Relaxed structures from a DFT study of a Si vacancy near the interface of SiO2 on Si0.75Ge0.25(001) strained to Si

They can include metastable forms and reference structures, such as a clean host or a free molecule. Learned potentials proposed many of the starting structures, and made any amorphous part.

A periodic cell (Ge20H6O69Si112, charge +1, net moment 1 μB), relaxed in r2SCAN:
207
Lattice="10.8886 0 0 0 10.8886 0 0.5327 0.1803 30.2467" pbc="T T T"
O 2.812 8.106 0.124
O 8.392 2.627 0.219
Si 4.178 8.884 0.408
Si 4.314 4.075 0.64
Si 1.604 7.008 0.596
Si 7.261 1.53 0.722
Si 7.541 7.308 0.685
Si 9.181 9.098 0.707
Si 9.591 3.62 0.761
H 2.879 0.85 0.903
Si 1.464 0.579 1.269
Si 2.788 5.385 1.875
Si 8.424 5.431 1.906
Si 0.082 8.177 1.946
Si 5.681 2.752 1.994
Si 5.686 8.071 2.005
Si 0.222 2.452 2.139
Si 8.309 10.834 2.064
Si 1.414 9.747 3.079
Si 1.498 4.033 3.332
Si 6.994 4.163 3.321
Si 4.158 6.773 3.259
Si 9.702 6.777 3.346
Si 4.289 1.475 3.388
Si 6.883 9.566 3.398
Si 9.609 1.307 3.488
Si 2.854 8.332 4.497
Si 2.893 2.77 4.728
Si 8.302 2.793 4.73
Ge 0.146 5.41 4.742
Ge 5.54 5.453 4.709
Si 8.307 8.165 4.685
Ge 0.114 10.823 4.783
Ge 5.525 10.914 4.78
Ge 1.554 6.917 6.019
Ge 1.513 1.387 6.119
Ge 6.959 1.435 6.15
Ge 6.944 6.841 6.122
Si 4.144 9.52 6.1
Si 4.208 4.105 6.15
Si 9.66 4.071 6.155
Si 9.621 9.48 6.152
Si 11.018 2.732 7.525
Si 5.561 2.768 7.528
Si 8.305 5.436 7.502
Si 2.876 5.514 7.479
Si 5.536 8.203 7.489
Si 11.018 8.163 7.489
Si 2.845 10.885 7.509
Si 8.314 10.898 7.514
Si 4.191 1.393 8.845
Si 1.521 4.107 8.834
Si 9.664 6.802 8.847
Si 9.651 1.38 8.896
Si 6.958 4.091 8.885
Si 4.211 6.851 8.889
Si 1.484 9.521 8.862
Si 6.918 9.551 8.852
Si 2.887 2.77 10.227
Ge 11.012 5.415 10.241
Si 8.303 8.177 10.182
Ge 5.532 10.921 10.243
Si 8.309 2.752 10.275
Ge 5.577 5.45 10.268
Si 2.856 8.213 10.258
Ge 11.007 10.869 10.275
Ge 1.547 1.392 11.646
Si 9.603 9.481 11.621
Ge 6.898 1.422 11.684
Si 4.224 4.079 11.672
Si 9.669 4.073 11.681
Ge 1.522 6.798 11.653
Ge 6.989 6.845 11.668
Si 4.176 9.578 11.663
Si 11.052 2.728 13.027
Si 10.945 8.112 12.988
Si 5.569 8.244 12.977
Si 8.232 10.829 12.966
Si 5.542 2.79 13.142
Si 2.92 5.441 13.052
Si 8.346 5.442 13.071
Si 2.87 10.922 13.109
Si 9.62 1.294 14.226
Si 1.434 9.442 14.292
Si 1.568 4.061 14.395
Si 4.284 6.893 14.355
Si 6.891 9.533 14.414
Si 4.193 1.427 14.548
Si 6.988 4.144 14.481
Si 9.658 6.806 14.482
Si 10.907 10.756 15.568
Si 8.388 2.658 15.676
Si 2.825 8.172 15.683
Ge 11.101 5.414 15.801
Ge 5.782 5.744 15.831
Si 8.282 8.222 15.791
Si 3.032 2.975 15.942
Ge 5.59 10.922 15.891
O 1.078 0.897 16.281
Si 10.086 3.62 16.967
Si 7.312 1.172 17.131
Si 4.221 4.605 17.077
Si 1.829 6.584 17.1
Si 3.974 9.618 17.094
Si 9.43 9.762 17.082
Si 0.813 2.001 17.44
O 2.32 2.625 17.439
Ge 6.952 7.187 17.493
O 3.042 5.616 17.631
O 8.382 10.915 17.629
H 3.038 10.548 17.784
O 5.031 3.993 18.349
H 9.643 3.994 18.321
O 6.819 2.026 18.43
O 1.121 7.233 18.412
O 10.006 8.978 18.405
Si 5.365 8.578 18.619
O 11.199 1.191 18.751
Si 6.338 3.419 19.1
O 7.564 4.488 19.14
O 9.613 6.426 19.17
Si 10.651 7.684 19.152
Si 8.034 6.038 19.374
O 5.972 9.864 19.466
O 4.793 7.541 19.766
Si 10.944 1.237 20.346
O 5.881 3.118 20.605
O 11.068 8.141 20.646
O 9.362 1.195 20.748
O 0.712 2.615 20.843
O 4.678 0.798 21.023
O 7.786 6.337 20.968
Si 5.676 10.42 20.967
O 0.723 10.779 20.976
O 3.298 2.988 21.231
Si 4.605 7.674 21.376
Si 4.751 2.355 21.463
O 1.618 4.974 21.618
Si 10.953 9.435 21.607
O 7.067 10.919 21.601
O 3.08 7.271 21.733
Si 1.81 3.352 21.76
O 4.976 9.203 21.79
Si 8.628 0.257 21.862
O 9.371 9.708 21.856
O 5.563 6.674 22.203
Si 7.062 6.115 22.406
Si 2.368 6.067 22.544
O 7.047 4.554 22.867
O 5.251 2.541 22.999
O 0.785 9.141 23.016
O 8.799 0.934 23.319
O 1.529 2.806 23.252
O 3.512 5.223 23.326
O 7.748 6.966 23.608
O 1.389 6.68 23.671
Si 6.26 3.502 23.826
H 2.023 3.167 23.995
Si 0.696 8.041 24.19
O 10.066 7.693 24.548
Si 8.105 1.178 24.748
O 7.255 2.555 24.683
O 5.402 4.372 24.898
Si 3.952 5.072 24.859
Si 8.606 7.203 24.957
O 7.157 10.784 25.12
O 2.814 4.101 25.498
O 1.402 8.617 25.512
O 4.011 6.517 25.573
O 8.694 5.8 25.787
O 9.275 1.345 25.864
O 7.983 8.371 25.914
O 5.454 8.753 25.899
H 2.904 10.588 26.04
Si 6.87 9.531 26.108
O 0.699 2.706 26.27
Si 4.542 7.616 26.626
Si 2.204 9.446 26.636
Si 1.973 3.563 26.761
Si 10.164 2.212 26.891
O 9.345 3.575 27.245
Si 8.909 5.14 27.247
O 3.291 8.405 27.289
O 2.94 2.595 27.625
O 1.549 4.857 27.631
O 6.837 10.188 27.611
O 5.147 4.101 27.686
O 5.377 6.8 27.77
O 1.193 9.992 27.779
O 10.072 6 28.022
O 5.205 1.426 28.074
O 7.515 5.247 28.055
O 10.522 1.255 28.169
Si 4.38 2.804 28.309
Si 5.939 5.379 28.323
Si 6.113 0.244 28.691
Si 0.553 5.49 28.726
Si 11.199 10.821 28.843
O 10.037 9.84 29.431
O 1.358 6.672 29.493
H 7.663 7.298 29.521
O 5.104 10.137 29.549
O 7.199 0.924 29.659
O 11.028 4.322 29.761
O 4.15 3.146 29.88
O 5.679 5.32 29.932
O 1.243 0.317 30.119
